Task: estimate the r2SCAN molecular dynamics result for one impact of a neutral 25 eV Xe atom on bare Cu(111) surface (incident along the normal, on a line that passes 0.71 Å from Cu at the top and 1.90 Å from Cu at the top, slab at 0 K) (remark: one trajectory, not a mean).
Answer: final kinetic energy of the scattered Xe atom 3.25 eV, Xe energy retention on reflection 13.0 %, exit angle of the scattered Xe from the surface normal 7 ° and deflection angle of the reflected Xe from its incoming direction 173 °